Simulation summary

r2SCAN meta-GGA run on LiRh2AsO6 (space group C2/m) finished: crystallographic density D_x = 5.68 g/cm3, decomposition energy ΔE_d (compound minus competing phases) = 39 meV/atom, energy of cohesion = 4.50 eV atom⁻¹
r2SCAN+rVV10 run on Cs2CuBi (space group Cmcm) finished: total magnetic moment per atom = 0.0 Bohr magnetons per atom